Crystal, Space group, Functional, Result
francium silver bromide (Fr4AgBr3), Cmmm, r2SCAN+rVV10, electron density of states mass 0.93 m_e; effective density of conduction states at 300 K 2.2e+19 per cm³; distance to the next conduction band 0.54 eV; hole mass 2.7 m_e; hole density of states mass 4.4 m_e; effective density of valence states at 300 K 2.3e+20 per cm³
calcium yttrium osmium oxide (Ca2YOsO6), P2_1/c, r2SCAN meta-GGA, electron density of states mass 2.4 m_e; effective density of conduction states at 300 K 9.2e+19 per cm³; distance to the next conduction band of its spin 0.25 eV; hole mass 3.5 m_e; hole density of states mass 3.9 m_e; effective density of valence states at 300 K 2e+20 per cm³
sodium palladium oxide (Na2Pd3O7), P-1, r2SCAN meta-GGA, electron density of states mass 5.7 m_e; effective density of conduction states at 300 K 3.4e+20 per cm³; distance to the next conduction band 0.00 eV; hole mass 19 m_e; hole density of states mass 16 m_e; effective density of valence states at 300 K 1.5e+21 per cm³
Cs2Mo3O19P5, P2_1/m, r2SCAN+U, electron density of states mass 7.7 m_e; effective density of conduction states at 300 K 5.4e+20 per cm³; distance to the next conduction band of its spin 0.00 eV; hole mass 17 m_e; hole density of states mass 6.5 m_e; effective density of valence states at 300 K 4.1e+20 per cm³
CHCuN7, P212121, r2SCAN+rVV10, electron density of states mass 13 m_e; effective density of conduction states at 300 K 1.2e+21 per cm³; distance to the next conduction band of its spin 0.00 eV; hole mass 5.5 m_e; hole density of states mass 5.5 m_e; effective density of valence states at 300 K 3.3e+20 per cm³
potassium gold aluminum chloride (K2AuAlCl6), C2, r2SCAN+rVV10, electron density of states mass 0.96 m_e; effective density of conduction states at 300 K 2.4e+19 per cm³; distance to the next conduction band 1.08 eV; hole mass 6.0 m_e; hole density of states mass 12 m_e; effective density of valence states at 300 K 1e+21 per cm³
Ca2ScOsO6, P21/c, r2SCAN meta-GGA, electron density of states mass 2.2 m_e; effective density of conduction states at 300 K 8e+19 per cm³; distance to the next conduction band of its spin 0.36 eV; hole mass 3.1 m_e; hole density of states mass 3.4 m_e; effective density of valence states at 300 K 1.6e+20 per cm³
CaAg3F6, Cmmm, r2SCAN meta-GGA, electron density of states mass 19 m_e; effective density of conduction states at 300 K 2e+21 per cm³; distance to the next conduction band of its spin 1.56 eV; hole mass 14 m_e; hole density of states mass 12 m_e; effective density of valence states at 300 K 1e+21 per cm³
TlV5Se8, Cm, r2SCAN meta-GGA, electron density of states mass 1.4 m_e; effective density of conduction states at 300 K 4e+19 per cm³; distance to the next conduction band of its spin 0.10 eV; distance to the conduction bottom of the other spin 0.49 eV; hole mass 3.2 m_e; hole density of states mass 2.7 m_e
CsHgRhF6, P312, r2SCAN meta-GGA, electron density of states mass 1.1 m_e; effective density of conduction states at 300 K 3e+19 per cm³; distance to the next conduction band 0.85 eV; hole density of states mass 44 m_e; effective density of valence states at 300 K 7.3e+21 per cm³; distance to the next valence band 0.00 eV
cesium cadmium molybdenum fluoride (CsCdMoF6), Imma, r2SCAN+U, electron density of states mass 0.60 m_e; effective density of conduction states at 300 K 1.2e+19 per cm³; distance to the next conduction band of its spin 1.11 eV; hole density of states mass 21 m_e; effective density of valence states at 300 K 2.4e+21 per cm³; distance to the next valence band of its spin 0.20 eV
lithium molybdenum oxide (LiMo3O8), C2/m, r2SCAN+U, electron density of states mass 2.8 m_e; effective density of conduction states at 300 K 1.2e+20 per cm³; distance to the next conduction band of its spin 0.30 eV; hole mass 7.4 m_e; hole density of states mass 9.7 m_e; effective density of valence states at 300 K 7.6e+20 per cm³